Calculated properties

r²SCAN predicts that an ordered alloy with Ir substituting for 1 of 8 Ti atoms in titanium mononitride in Fm-3m, #225 (neutral Ti7IrN8 cell of symmetry Fm-3m) (remark: good to about 1 Å³) has a volume change per Ir atom (from the pure host) of 2.2 Å³.